{"formula": "Ba2SrF6", "sg": "Immm", "case": "at 300 K", "xc": "r2SCAN", "median mean free path (MFP) of heat-conducting phonons [nm]": 42, "median group velocity of heat-carrying phonons [km s⁻¹]": 2.3, "κ-weighted median phonon relaxation time [ps]": 15}
{"formula": "Bi3InTe6", "sg": "R3m", "case": "at 300 K", "xc": "r²SCAN+rVV10", "median mean free path (MFP) of heat-conducting phonons [nm]": 12, "median group velocity of heat-carrying phonons [km s⁻¹]": 1.2, "κ-weighted median phonon relaxation time [ps]": 11}